According to ωB97M-V//ωB97X-D3(BJ), gaseous GaHCl2 (name: dichlorohydridogallium) has a weight of Cl-centered 3p orbitals in the vertical-ionization hole orbital of 88 %, a weight of H-centered 1s orbitals in the vertical-ionization hole orbital of 9 % and a r_rms (ionized orbital, vertical ionization) of 1.8 Å.

According to ωB97M-V//ωB97X-D3(BJ), gaseous SiMe2Cl2 (name: dichlorodimethylsilane) has a weight of Cl-centered 3p orbitals in the vertical-ionization hole orbital of 45 %, a weight of C-centered 2p orbitals in the vertical-ionization hole orbital of 42 % and a r_rms (ionized orbital, vertical ionization) of 2.1 Å.

At the ωB97M-V//ωB97X-D3(BJ) level, gaseous AgCl(PMe3) (name: chloro(trimethylphosphine)silver) shows a weight of Cl-centered 3p orbitals in the vertical-ionization hole orbital of 90 %, a weight of Ag-centered 4d orbitals in the vertical-ionization hole orbital of 8 % and a r_rms (ionized orbital, vertical ionization) of 1.4 Å.

According to ωB97M-V//ωB97X-D3(BJ), gaseous GeH3Cl (name: chlorogermane) has a weight of Cl-centered 3p orbitals in the vertical-ionization hole orbital of 76 %, a weight of H-centered 1s orbitals in the vertical-ionization hole orbital of 19 % and a r_rms (ionized orbital, vertical ionization) of 1.7 Å.

At the ωB97M-V//ωB97X-D3(BJ) level, gaseous GaCl3(OMe2) (name: trichloro(dimethyl ether)gallium) shows a weight of Cl-centered 3p orbitals in the vertical-ionization hole orbital of 100 % and a r_rms (ionized orbital, vertical ionization) of 2.4 Å.

According to ωB97M-V//ωB97X-D3(BJ), gaseous CH3CCl3 (name: 1,1,1-trichloroethane) has a weight of Cl-centered 3p orbitals in the vertical-ionization hole orbital of 100 % and a r_rms (ionized orbital, vertical ionization) of 2.0 Å.

According to ωB97M-V//ωB97X-D3(BJ), gaseous AgCl(CO) (name: carbonylchlorosilver) has a weight of Cl-centered 3p orbitals in the vertical-ionization hole orbital of 92 %, a weight of Ag-centered 4d orbitals in the vertical-ionization hole orbital of 6 % and a r_rms (ionized orbital, vertical ionization) of 1.4 Å.

At the ωB97M-V//ωB97X-D3(BJ) level, gaseous TiOCl2 (name: dichlorooxotitanium) shows a weight of Cl-centered 3p orbitals in the vertical-ionization hole orbital of 79 %, a weight of O-centered 2p orbitals in the vertical-ionization hole orbital of 20 % and a r_rms (ionized orbital, vertical ionization) of 2.3 Å.

According to ωB97M-V//ωB97X-D3(BJ), gaseous PCl2Br (name: bromodichlorophosphine) has a weight of Cl-centered 3p orbitals in the vertical-ionization hole orbital of 30 %, a weight of Br-centered 4p orbitals in the vertical-ionization hole orbital of 28 %, a weight of P-centered 3p orbitals in the vertical-ionization hole orbital of 25 %, a weight of P-centered 3s orbitals in the vertical-ionization hole orbital of 16 % and a r_rms (ionized orbital, vertical ionization) of 2.0 Å.

According to ωB97M-V//ωB97X-D3(BJ), gaseous GeCl2(NH3) (name: amminedichlorogermanium) has a weight of Cl-centered 3p orbitals in the vertical-ionization hole orbital of 43 %, a weight of Ge-centered 4s orbitals in the vertical-ionization hole orbital of 28 %, a weight of Ge-centered 4p orbitals in the vertical-ionization hole orbital of 22 % and a r_rms (ionized orbital, vertical ionization) of 2.0 Å.

According to ωB97M-V//ωB97X-D3(BJ), gaseous PtCl(CO) (name: carbonylchloroplatinum) has a weight of Cl-centered 3p orbitals in the vertical-ionization hole orbital of 69 %, a weight of Pt-centered 5d orbitals in the vertical-ionization hole orbital of 23 % and a r_rms (ionized orbital, vertical ionization) of 1.8 Å.

At the ωB97M-V//ωB97X-D3(BJ) level, gaseous NbCl5(NH3) (name: amminepentachloroniobium) shows a weight of Cl-centered 3p orbitals in the vertical-ionization hole orbital of 100 % and a r_rms (ionized orbital, vertical ionization) of 2.4 Å.

At the ωB97M-V//ωB97X-D3(BJ) level, gaseous SiCl4(NHMe2) (name: tetrachloro(dimethylamine)silicon) shows a weight of Cl-centered 3p orbitals in the vertical-ionization hole orbital of 99 % and a r_rms (ionized orbital, vertical ionization) of 1.9 Å.

At the ωB97M-V//ωB97X-D3(BJ) level, gaseous PdCl (name: palladium monochloride) shows a weight of Cl-centered 3p orbitals in the vertical-ionization hole orbital of 73 %, a weight of Pd-centered 4d orbitals in the vertical-ionization hole orbital of 26 % and a r_rms (ionized orbital, vertical ionization) of 1.5 Å.

At the ωB97M-V//ωB97X-D3(BJ) level, gaseous PtCl3 (name: platinum trichloride) shows a weight of Cl-centered 3p orbitals in the vertical-ionization hole orbital of 56 %, a weight of Pt-centered 5d orbitals in the vertical-ionization hole orbital of 44 % and a r_rms (ionized orbital, vertical ionization) of 1.9 Å.

At the ωB97M-V//ωB97X-D3(BJ) level, gaseous ZrCl4(AsH3) (name: (arsine)tetrachlorozirconium) shows a weight of Cl-centered 3p orbitals in the vertical-ionization hole orbital of 48 %, a weight of As-centered 4p orbitals in the vertical-ionization hole orbital of 34 %, a weight of As-centered 4s orbitals in the vertical-ionization hole orbital of 8 %, a weight of H-centered 1s orbitals in the vertical-ionization hole orbital of 7 % and a r_rms (ionized orbital, vertical ionization) of 2.5 Å.

According to ωB97M-V//ωB97X-D3(BJ), gaseous GaCl3(OH2) (name: aquatrichlorogallium) has a weight of Cl-centered 3p orbitals in the vertical-ionization hole orbital of 100 % and a r_rms (ionized orbital, vertical ionization) of 2.3 Å.

At the ωB97M-V//ωB97X-D3(BJ) level, gaseous AuCl (name: gold monochloride) shows a weight of Cl-centered 3p orbitals in the vertical-ionization hole orbital of 81 %, a weight of Au-centered 5d orbitals in the vertical-ionization hole orbital of 18 % and a r_rms (ionized orbital, vertical ionization) of 1.5 Å.

According to ωB97M-V//ωB97X-D3(BJ), gaseous CuCl2 (name: copper dichloride) has a weight of Cl-centered 3p orbitals in the vertical-ionization hole orbital of 77 %, a weight of Cu-centered 3d orbitals in the vertical-ionization hole orbital of 22 % and a r_rms (ionized orbital, vertical ionization) of 2.0 Å.

According to ωB97M-V//ωB97X-D3(BJ), gaseous LaCl3(NH3) (name: amminetrichlorolanthanum) has a weight of Cl-centered 3p orbitals in the vertical-ionization hole orbital of 96 % and a r_rms (ionized orbital, vertical ionization) of 2.8 Å.

According to ωB97M-V//ωB97X-D3(BJ), gaseous ScCl3 (name: scandium trichloride) has a weight of Cl-centered 3p orbitals in the vertical-ionization hole orbital of 100 % and a r_rms (ionized orbital, vertical ionization) of 2.5 Å.

At the ωB97M-V//ωB97X-D3(BJ) level, gaseous CaCl2 (name: calcium dichloride) shows a weight of Cl-centered 3p orbitals in the vertical-ionization hole orbital of 99 % and a r_rms (ionized orbital, vertical ionization) of 2.6 Å.

At the ωB97M-V//ωB97X-D3(BJ) level, gaseous TaCl4(OMe) (name: tetrachloro(methoxo)tantalum) shows a weight of Cl-centered 3p orbitals in the vertical-ionization hole orbital of 99 % and a r_rms (ionized orbital, vertical ionization) of 2.0 Å.

According to ωB97M-V//ωB97X-D3(BJ), gaseous W(CF3)Cl5 (name: pentachloro(trifluoromethyl)tungsten) has a weight of Cl-centered 3p orbitals in the vertical-ionization hole orbital of 64 %, a weight of F-centered 2p orbitals in the vertical-ionization hole orbital of 11 %, a weight of C-centered 2p orbitals in the vertical-ionization hole orbital of 9 %, a weight of W-centered 5d orbitals in the vertical-ionization hole orbital of 8 %, a weight of C-centered 2s orbitals in the vertical-ionization hole orbital of 5 % and a r_rms (ionized orbital, vertical ionization) of 2.0 Å.

At the ωB97M-V//ωB97X-D3(BJ) level, gaseous AlCl3(AsH3) (name: (arsine)trichloroaluminium) shows a weight of Cl-centered 3p orbitals in the vertical-ionization hole orbital of 59 %, a weight of As-centered 4p orbitals in the vertical-ionization hole orbital of 28 %, a weight of As-centered 4s orbitals in the vertical-ionization hole orbital of 6 %, a weight of H-centered 1s orbitals in the vertical-ionization hole orbital of 5 % and a r_rms (ionized orbital, vertical ionization) of 2.4 Å.

According to ωB97M-V//ωB97X-D3(BJ), gaseous HfCl3(O2CH) (name: trichloro(formato)hafnium) has a weight of Cl-centered 3p orbitals in the vertical-ionization hole orbital of 99 % and a r_rms (ionized orbital, vertical ionization) of 2.3 Å.

At the ωB97M-V//ωB97X-D3(BJ) level, gaseous TiCl3(OCH2CF3) (name: trichloro(2,2,2-trifluoroethoxo)titanium) shows a weight of Cl-centered 3p orbitals in the vertical-ionization hole orbital of 100 % and a r_rms (ionized orbital, vertical ionization) of 2.3 Å.

According to ωB97M-V//ωB97X-D3(BJ), gaseous AgCl(N2) (name: chloro(dinitrogen)silver) has a weight of Cl-centered 3p orbitals in the vertical-ionization hole orbital of 91 %, a weight of Ag-centered 4d orbitals in the vertical-ionization hole orbital of 7 % and a r_rms (ionized orbital, vertical ionization) of 1.4 Å.

According to ωB97M-V//ωB97X-D3(BJ), gaseous CHFCl2 (name: dichlorofluoromethane) has a weight of Cl-centered 3p orbitals in the vertical-ionization hole orbital of 99 % and a r_rms (ionized orbital, vertical ionization) of 1.8 Å.

At the ωB97M-V//ωB97X-D3(BJ) level, gaseous InCl3 (name: indium trichloride) shows a weight of Cl-centered 3p orbitals in the vertical-ionization hole orbital of 99 % and a r_rms (ionized orbital, vertical ionization) of 1.8 Å.

At the ωB97M-V//ωB97X-D3(BJ) level, gaseous InHMeCl (name: chlorohydrido(methyl)indium) shows a weight of Cl-centered 3p orbitals in the vertical-ionization hole orbital of 42 %, a weight of C-centered 2p orbitals in the vertical-ionization hole orbital of 33 %, a weight of H-centered 1s orbitals in the vertical-ionization hole orbital of 16 %, a weight of In-centered 5p orbitals in the vertical-ionization hole orbital of 5 % and a r_rms (ionized orbital, vertical ionization) of 2.2 Å.

At the ωB97M-V//ωB97X-D3(BJ) level, gaseous InCl3(NH3) (name: amminetrichloroindium) shows a weight of Cl-centered 3p orbitals in the vertical-ionization hole orbital of 99 % and a r_rms (ionized orbital, vertical ionization) of 2.3 Å.